compound  symmetry  method  result
rubidium nickel indium antimonide RbNi$_6$In$_3$Sb$_2$  P$\bar{3}$m1  PBEsol  calculated density 7.57 g/cm3; energy above the convex hull of competing phases 67 meV per atom; total DOS at the Fermi energy 0.71 per eV per atom
nickel zinc arsenide Ni$_4$Zn$_5$As$_4$  P$\bar{4}$3m  r²SCAN  calculated density 7.60 g/cm3; energy above the convex hull of competing phases 117 meV per atom; crystal binding energy relative to isolated atoms 3.02 eV atom⁻¹; total DOS at the Fermi energy 0.23 per eV per atom
Ta8W7Au6  Fmmm  r²SCAN  calculated density 18.30 g/cm3; energy above the convex hull of competing phases 30 meV per atom; crystal binding energy relative to isolated atoms 6.75 eV atom⁻¹; total DOS at the Fermi energy 0.46 per eV per atom
Cs$_3$K$_3$Ba$_4$Ta$_2$O$_{12}$  C2/m  r2SCAN+rVV10  calculated density 5.96 g/cm3; energy above the convex hull of competing phases 19 meV per atom; crystal binding energy relative to isolated atoms 5.29 eV atom⁻¹